DFT results

- CsAgCdTe2 [I-4m2]: BLYP (remark: without LO-TO splitting) highest-frequency Γ mode without LO–TO splitting 135 cm-1
- MoZr5N5 [C2/m]: PET-OMAD-S (machine-learned potential) (remark: without LO-TO splitting) highest-frequency Γ mode without LO–TO splitting 536 cm-1
- Pd9Fe2Hf [P4/mmm, #123], -1% (110) biaxial strain: mTASK N(E) within ~0.4 eV of E_F 0.485 states/eV per atom, near-E_F spin polarization -20.44 %, largest single-site spin moment (m_max) 3.772 Bohr magnetons
- V3Ca2O8 [C2/m, #12], +1.5% (001) biaxial strain: N12 N(E) within ~0.4 eV of E_F 0.328 states/eV per atom, near-E_F spin polarization 95.89 %, largest single-site spin moment (m_max) 0.968 Bohr magnetons
- HfMnIr2Co2Al2 [P-4m2]: r²SCAN N(E) within ~0.2 eV of E_F 0.168 states/eV per atom, near-E_F spin polarization 81.41 %, largest single-site spin moment (m_max) 3.351 Bohr magnetons
- W5Nb2 [R-3m, #166], +2% (11-20) biaxial strain: TPSS N(E) within ~0.2 eV of E_F 0.419 states/eV per atom
- In3AgNiRh [Amm2, #38]: MACE-MPA-0 (machine-learned potential) ΔE_f -0.13 eV atom⁻¹
- Ca2Ir4InSi3 [P-4m2]: TPSS N(E) within ~0.2 eV of E_F 0.393 states/eV per atom
- Mg4S2SeTe [P4/mmm]: PBEsol strong-absorption onset (α = 10 μm⁻¹) 3.516 eV, reflectance at 589 nm 23.85 %, index of refraction at 589 nm 2.909, extinction coefficient k at 589 nm 0.011, index of refraction at 193 nm 2.313, extinction coefficient k at 193 nm 2.225
- Cr2VTiN4 [Pmm2, #25], under 3 GPa pressure: mBEEF (remark: doubtful) magnetic moment 0.38 μB per atom
- Zr3Ca4O10 [I4/mmm, #139], under 2 GPa pressure: PBEsol average volume per atom 13.8 Å³/atom
- Sn6PdCo [R-3, #148], at the lattice parameters of CoCuSn6: SevenNet-0 (machine-learned potential) C11 86.06 GPa, C12 69.79 GPa, C13 60.17 GPa, C33 78.60 GPa, C44 0.75 GPa
- ZrNbC2 [P-3m1]: r²SCAN crystal density 7.135 g/cm3, average distance from each atom to its closest neighbor 2.285 Å, lattice parameter along the a axis 3.248 Å, c-axis lattice parameter 15.90 Å, average distance from the Nb site to its 6 nearest neighbors 2.264 Å
- Mg5CdSSe5 [P3m1, #156]: PBEsol electron band mass 0.20 m₀
- double perovskite strontium aluminum niobate: HSE06 calculated direct gap E_g,dir 4.610 eV, Hill-averaged shear modulus G_H 116.2 GPa, isotropic Young's modulus in the Voigt–Reuss–Hill (VRH) scheme 288.5 GPa, C11 316.1 GPa, C12 120.5 GPa, C44 130.4 GPa
- ZrPt2S3Te3 [P3m1, #156]: SCAN N(E) within ~0.2 eV of E_F 0.360 states/eV per atom
- manganese aluminum (MnAl) [P4/mmm, #123]: r²SCAN magnetic moment 1.33 μB per atom
- HfGa2MgO6 [R3, #146]: r²SCAN (remark: doubtful) hole effective mass m_h* harmonically averaged over directions 2.274 m₀
- Pb5GeO8 [P-1, #2], -2% (001) biaxial strain: HSE06 calculated band gap 3.39 eV
- GaMn2Nb [Fm-3m, #225], spins antiparallel between neighbouring (110) planes: HSE06 magnetic moment 0.00 μB per atom
- BaScTe2F [P4/mmm]: r²SCAN average volume per atom 28.5 Å³/atom
- YSc2Pd3 [P4/mmm], -1.6% biaxial strain in the (001) plane: PET-MAD-S 1.6 (machine-learned potential) total energy per atom referenced to zero strain 4.450 meV atom⁻¹, average in-plane stress (tensile positive) -2.353 GPa
- C3H3BrN2S3 [P21/m]: HSE06+D3(BJ) average volume per atom 16.2 Å³/atom
- wolframite-type zinc tungsten oxide, under 5 GPa pressure: PBEsol calculated direct gap E_g,dir 2.833 eV